Calculated properties

When SnHg3Se4 in I-42m is calculated with MS-PBEl (remark: doubtful: it includes the strain energy of another functional's geometry), the heat of formation is -0.2 eV/atom.

When monoclinic Ta$_{2}$Sr$_{2}$O$_{7}$ in No. 12 is calculated with GGA-PBEsol, the static dielectric constant ε$_{0}$ is 9.

We ran HSE06+D3(BJ) on hexagonal W$_{3}$TaSe$_{8}$ in No. 187 (remark: doubtful: it includes the strain energy of another functional's geometry) and found that its heat of formation is -0.7 eV/atom.

We ran GGA-PBEsol on orthorhombic AgRb$_{2}$Cl in No. 63 and found that its V/N is 37 Å³ per atom.

When orthorhombic Sc$_{2}$K$_{2}$O$_{2}$TeS in No. 25 is calculated with r²SCAN, the density is 2.890 g/cc, the average nearest-neighbor distance is 2.340 Å, the lattice constant a is 3.634 Å, the length of lattice vector b is 4.706 Å, the lattice constant c is 12.09 Å and the avg. NN distance at the Sc site (2 neighbors) is 2.015 Å.

We ran TASK on RbLi2BrCl2 in Immm (+0.8% uniaxial strain along [010]) and found that its electron band mass is 0.46 m₀.

When monoclinic C$_{3}$H$_{5}$AuClN in No. 11 (at 2 GPa) is calculated with r2SCAN+D3(BJ), the V/N is 11 Å³ per atom.

We ran AM05 on tetragonal ZnCuAgSiTe$_{4}$ in No. 82 (remark: without LO-TO splitting) and found that its highest Γ-point phonon frequency is 341 cm^-1.

When CoPtCuAl3 in Cmmm is calculated with PET-OMat-S (machine-learned potential), the V/N is 13 Å³ per atom.

When tetragonal Al$_{4}$Ni$_{5}$W in No. 123 (+3% biaxial strain in the (001) plane) is calculated with PET-MAD-S 1.6 (machine-learned potential), the V/N is 12 Å³ per atom.

When rhombohedral ordered Sc$_{2}$Se$_{1.5}$Te$_{1.5}$ in No. 166 is calculated with LDA, the calculated E$_{g}$ (direct) is 0.877 eV.

When trigonal Zr$_{3}$HfSTe$_{7}$ in No. 156 (at 3 GPa) is calculated with HSE06+D3(BJ), the calculated band gap is 0.0 eV.

We ran r2SCAN+rVV10 on CrB-type TaB (+1% biaxial strain in the (001) plane) and found that its mean density of states in a window of roughly ±0.2 eV centred on E$_{F}$ is 0.204 states/eV per atom and its Fermi velocity averaged over the Fermi surface is 6.828 10⁵ m/s.

We ran WC on TiZr3Ni4 in Pmmm and found that its mean density of states in a window of roughly ±0.2 eV centred on E$_{F}$ is 1.101 states/eV per atom.

We ran HSE06 on monoclinic PbSr$_{2}$B$_{3}$P$_{3}$O$_{15}$ in No. 5 (+2% uniaxial strain along [100]) and found that its calculated E$_{g}$ (direct) is 6.846 eV.

We ran LDA on rock-salt NpS (remark: without LO-TO splitting) and found that its highest Γ-point phonon frequency is 322 cm^-1.